* amorphous gallium zinc oxide (2:1 Ga:Zn) with one O replaced by Cl, site of an O atom bonded in the pristine cell to Ga at 1.94 Å, Zn at 1.97 Å, Zn at 1.98 Å, Ga at 2.13 Å, n-type limit (E$_F$ at the CBM), references ½Cl$_2$ and ½O$_2$: DD-PBE0 (remark: a learned potential made the glass; not checked against measurements; one site in one model) formation energy at charge +1 2.82 eV, formation energy at charge -1 2.20 eV
* H-capped Ge(111) (every first-layer Ge bearing a single H), ordered monolayer of the alkene C14H28 (Ge-H* + R-CH=CH2 → Ge-CH2CH2R*, R = dodecyl), grafting density 4.81 molecules/nm², 2 per simulation cell: r²SCAN+rVV10 on rev-vdW-DF2 geometries (remark: this kind of calculation missed its lab check; such changes were mostly too negative) ΔΦ (vacuum level shift, no band bending) -0.88 eV